Calculations on BiNi3 in Pm-3m with optPBE-vdW yield an electronic DOS in a window of about ±0.4 eV centered on the Fermi energy of 0.824 states/eV per atom.